Calculated properties

| Compound | Space group | System | Functional | Remark | Defect formation energy [eV] |
|---|---|---|---|---|---|
| Sr2SbCl | P3m1 | neutral point defect V(Sr) (6-fold site), 36-atom simulation cell, with respect to the elemental phases | WC | - | 4.31 |
| NbHfS4 | P-3m1 | neutral point defect V(Hf), 24-atom simulation cell, with respect to the elemental phases | LDA | doubtful: it includes the strain energy of another functional's geometry | 8.87 |
| ZnSe | P6_422 | neutral point defect Se(i), 24-atom supercell, Zn-rich conditions | PBE | doubtful | 2.83 |
| Pd2Si | I4/mmm | neutral point defect Si(Pd), Si-rich chemical potentials, 24 atoms per supercell, biaxial ε∥ = +1.5% in (001) | PBEsol | - | 0.82 |
| AlCo | C2/m | neutral point defect Co(Al), 36-atom supercell, Al-rich conditions | r2SCAN | doubtful: it includes the strain energy of another functional's geometry | 1.64 |
| GeSe2 | I-42d | neutral point defect V(Ge), 24-atom supercell, Se-rich conditions | PBE | - | 1.70 |
| γ-Ge3N4 | Fd-3m | neutral Ge vacancy (6-fold site), 28-atom cell, N-rich | PET-OMat-S (machine-learned potential) | - | 6.91 |
| AlCuNi | P3m1 | neutral point defect Ni(Al), 27-atom simulation cell, with respect to the elemental phases | vdW-DF-C09 | doubtful: it includes the strain energy of another functional's geometry | -0.58 |